Simulation summary

compound  system  theory  remark  shift in the oxygen 1s binding energy from its average in the interior of the monoclinic HfO2 in the structure without the defect [eV]
monoclinic HfO2(001) on amorphous SiO2  O atom (bonded to 2 Si at 1.62 to 1.63 Å with an angle of 146°; 4.3 Å from the defect's centre; 3.6 Å into the amorphous SiO2 from the interface) at an O vacancy (charge +2; 6.2 Å into the amorphous SiO2 from the interface) in a stack  HSE06 ΔSCF  atoms' shifts narrowly missed their lab check; one small model of the interface; includes a wider rearrangement of the stack; atoms move off their sites; includes this model's interface dipole; not converged with the cell's size  2.28